Task: estimate the revPBE+D3(BJ) result for CuAl2 in Cmmm.
Answer: density of states within about 0.2 eV of the Fermi level 0.338 states/eV per atom

Task: estimate the SevenNet-l3i5 (machine-learned potential) result for a neutral F interstitial defect (Fᵢ) in tetragonal ordered Ga₀.₇₅Al₀.₂₅P in P4̄m2 (32-atom cell, from the pure elements).
Answer: formation energy -2.31 eV

Q: What does PET-MAD-S 1.6+D3(BJ) (machine-learned potential) give for monoclinic Bi₂Sb₂STe₂Se₃ in Cm?
A: The bulk modulus is 32 GPa.

Task: estimate the GGA-PBE result for the (001) face of orthorhombic KO₄Cl (7.4 Å film).
Answer: electron affinity 1.97 eV

Task: estimate the GGA-PBE result for the (010) surface of GeSnO4 in Cmmm (13.3 Å film).
Answer: surface energy 0.93 J/m2

Q: What does GGA-PBE give for BiSb3Se3Te3 in Cm (remark: doubtful: the gap is so narrow that the bands may be crossed or inverted)?
A: The calculated smallest direct gap is 0.131 eV.

Q: What does GGA-PBEsol give for the (11-20) surface of PbGeCSi in P3m1 (3.8 Å film)?
A: The electron affinity is 3.95 eV.

Q: What does GGA-PBE give for orthorhombic InGa₂P₂As in Imm2?
A: The lattice constant a is 4.035 Å, the lattice constant b is 12.18 Å, the lattice constant c is 5.739 Å, the density is 4.607 g/cm³, the mean distance to the nearest neighbour is 2.435 Å and the shortest distance between two atoms is 2.387 Å.